PBE0-D3(BJ)//ωB97X-D3(BJ) run on gaseous TaCl2(OH)⁻, doublet, anion of: dichloro(hydroxo)tantalum finished: relative electronic energy of the quartet state (doublet = 0) = 0.09 eV
B2GP-PLYP-D3(BJ)//ωB97X-D3(BJ) run on gaseous IrCl2(OH)⁻, doublet, anion of: dichloro(hydroxo)iridium finished: relative electronic energy of the quartet state (doublet = 0) = 0.43 eV
ωB97M-V//ωB97X-D3(BJ) run on gaseous FeI(CO)3, name: tricarbonyliodoiron (remark: a ground state's spin is unsure) finished: relative electronic energy of the quartet state (doublet = 0) = -0.02 eV
ωB97M-V//ωB97X-D3(BJ) run on gaseous IrOI⁻, doublet, anion of: iodooxoiridium (remark: a ground state's spin is unsure) finished: relative electronic energy of the quartet state (doublet = 0) = -0.02 eV